CuNi2Ti3(PO4)6 (P1) by r²SCAN+U shifted to the HSE06 gap => long-wavelength refractive index 1.76, high-frequency dielectric constant 3.12, n(589 nm) 1.79, Δn (long-wavelength limit) 0.021, birefringence Δn at 589 nm 0.021, Abbe value 38
Rb3HgNi2F9 (P-3m1) by r²SCAN+U shifted to the HSE06 gap => long-wavelength refractive index 1.58, high-frequency dielectric constant 2.50, n(589 nm) 1.60, Δn (long-wavelength limit) 0.004, birefringence Δn at 589 nm 0.004, Abbe value 48
Cs5AuI4 (I4/m) by r²SCAN+rVV10 shifted to the HSE06 gap => long-wavelength refractive index 1.78, high-frequency dielectric constant 3.16, n(589 nm) 1.84, Δn (long-wavelength limit) 0.001, birefringence Δn at 589 nm 0.004, Abbe value 17
Mg2ZrSnO6 (R3) by r²SCAN shifted to the HSE06 gap => long-wavelength refractive index 1.90, high-frequency dielectric constant 3.60, n(589 nm) 1.93, Δn (long-wavelength limit) 0.036, birefringence Δn at 589 nm 0.039, Abbe value 43
BiTeO4F (C2/m) by r²SCAN shifted to the HSE06 gap => long-wavelength refractive index 1.94, high-frequency dielectric constant 3.76, n(589 nm) 2.01, Δn (long-wavelength limit) 0.036, birefringence Δn at 589 nm 0.042, Abbe value 17
CaAtF (P4/nmm) by r²SCAN shifted to the HSE06 gap+SOC => long-wavelength refractive index 2.09, high-frequency dielectric constant 4.36, n(589 nm) 2.19, Δn (long-wavelength limit) 0.138, birefringence Δn at 589 nm 0.176, Abbe value 15
Sr3USc2P6 (C2/m) by r²SCAN shifted to the HSE06 gap => long-wavelength refractive index 3.39, high-frequency dielectric constant 11.5, n(589 nm) 3.98, Δn (long-wavelength limit) 0.315, birefringence Δn at 589 nm 0.542, direct absorption onset at α = 1 μm⁻¹ 1.46 eV
Rb4Sm3PuS8 (R-3m) by r²SCAN+rVV10 shifted to the HSE06 gap => long-wavelength refractive index 2.11, high-frequency dielectric constant 4.44, n(589 nm) 2.20, Δn (long-wavelength limit) 0.123, birefringence Δn at 589 nm 0.167, direct absorption onset at α = 1 μm⁻¹ 2.67 eV
Fr2OsO2F4 (C2/m) by r²SCAN shifted to the HSE06 gap => long-wavelength refractive index 1.76, high-frequency dielectric constant 3.11, n(589 nm) 1.80, Δn (long-wavelength limit) 0.394, birefringence Δn at 589 nm 0.446, Abbe value 29
Rb3Cd2F7 (I4/mmm) by r²SCAN shifted to the HSE06 gap => long-wavelength refractive index 1.48, high-frequency dielectric constant 2.18, n(589 nm) 1.49, Δn (long-wavelength limit) 0.002, birefringence Δn at 589 nm 0.002, Abbe value 79
zinc pyrovanadate (P-1) by r²SCAN shifted to the HSE06 gap => long-wavelength refractive index 2.14, high-frequency dielectric constant 4.58, n(589 nm) 2.23, Δn (long-wavelength limit) 0.115, birefringence Δn at 589 nm 0.118, Abbe value 17
K2MnBr2F2 (I4/mmm) by r²SCAN+U shifted to the HSE06 gap => long-wavelength refractive index 1.65, high-frequency dielectric constant 2.73, n(589 nm) 1.68, Δn (long-wavelength limit) 0.067, birefringence Δn at 589 nm 0.074, Abbe value 44